orthorhombic Y<sub>6</sub>RuPd<sub>5</sub> (Cmmm, orthorhombic), 99Ru Mössbauer spectrum by r²SCAN -> Ru Mössbauer isomer shift with respect to ruthenium metal 0.04 mm/s, eQV_zz(Ru) 0.06 mm/s
cubic Zr<sub>2</sub>MnRu (Fm-3m, cubic), 99Ru Mössbauer spectrum by r²SCAN -> Ru Mössbauer isomer shift with respect to ruthenium metal 0.12 mm/s, eQV_zz(Ru) 0.00 mm/s
La2Ru (Pnma), 99Ru Mössbauer spectrum by r²SCAN -> Ru Mössbauer isomer shift with respect to ruthenium metal 0.09 mm/s, eQV_zz(Ru) -1.46 mm/s, main component V<sub>zz</sub> of the EFG tensor at Ru -18.8 ×10²¹ V/m², EFG asymmetry parameter η at the Ru site 0.58
monoclinic Y<sub>4</sub>RuAl (C2/c, monoclinic), 99Ru Mössbauer spectrum by r²SCAN -> Ru Mössbauer isomer shift with respect to ruthenium metal 0.19 mm/s, eQV_zz(Ru) 0.87 mm/s, main component V<sub>zz</sub> of the EFG tensor at Ru 11.2 ×10²¹ V/m², EFG asymmetry parameter η at the Ru site 0.98
hexagonal Zr<sub>2</sub>RuGa<sub>3</sub> (P6<sub>3</sub>/mmc, hexagonal), 99Ru Mössbauer spectrum by r²SCAN -> Ru Mössbauer isomer shift with respect to ruthenium metal -0.29 mm/s, eQV_zz(Ru) 0.37 mm/s, main component V<sub>zz</sub> of the EFG tensor at Ru 4.82 ×10²¹ V/m², EFG asymmetry parameter η at the Ru site 0.00
orthorhombic YRuGa<sub>2</sub> (Pnma, orthorhombic), 99Ru Mössbauer spectrum by r²SCAN -> Ru Mössbauer isomer shift with respect to ruthenium metal -0.32 mm/s, eQV_zz(Ru) 0.39 mm/s, main component V<sub>zz</sub> of the EFG tensor at Ru 5.04 ×10²¹ V/m², EFG asymmetry parameter η at the Ru site 0.40
Y2RuPdC (P4/mmm), 99Ru Mössbauer spectrum by r²SCAN -> Ru Mössbauer isomer shift with respect to ruthenium metal 0.02 mm/s, eQV_zz(Ru) -2.33 mm/s, main component V<sub>zz</sub> of the EFG tensor at Ru -30.1 ×10²¹ V/m², EFG asymmetry parameter η at the Ru site 0.00
orthorhombic NbRuGe (Pnma, orthorhombic), 99Ru Mössbauer spectrum by r²SCAN -> Ru Mössbauer isomer shift with respect to ruthenium metal -0.32 mm/s, eQV_zz(Ru) 0.16 mm/s, main component V<sub>zz</sub> of the EFG tensor at Ru 2.08 ×10²¹ V/m², EFG asymmetry parameter η at the Ru site 0.67
EuRuTeO6 (P-31c), 99Ru Mössbauer spectrum by r²SCAN -> Ru Mössbauer isomer shift with respect to ruthenium metal -0.40 mm/s, eQV_zz(Ru) -0.99 mm/s, main component V<sub>zz</sub> of the EFG tensor at Ru -12.7 ×10²¹ V/m², EFG asymmetry parameter η at the Ru site 0.59
hexagonal Sc<sub>3</sub>Ru<sub>3</sub>GaGe<sub>2</sub> (P-62m, hexagonal), 99Ru Mössbauer spectrum by r²SCAN -> Ru Mössbauer isomer shift with respect to ruthenium metal -0.38 mm/s, eQV_zz(Ru) 0.51 mm/s, main component V<sub>zz</sub> of the EFG tensor at Ru 6.54 ×10²¹ V/m², EFG asymmetry parameter η at the Ru site 0.00
cubic CoRuAlGe (F-43m, cubic), 99Ru Mössbauer spectrum by r²SCAN -> Ru Mössbauer isomer shift with respect to ruthenium metal -0.43 mm/s, eQV_zz(Ru) 0.03 mm/s, main component V<sub>zz</sub> of the EFG tensor at Ru 0.42 ×10²¹ V/m², EFG asymmetry parameter η at the Ru site 0.00
orthorhombic RuSbTe (Pmn2<sub>1</sub>, orthorhombic), 99Ru Mössbauer spectrum by r²SCAN -> Ru Mössbauer isomer shift with respect to ruthenium metal -0.54 mm/s, eQV_zz(Ru) 0.59 mm/s, main component V<sub>zz</sub> of the EFG tensor at Ru 7.65 ×10²¹ V/m², EFG asymmetry parameter η at the Ru site 0.65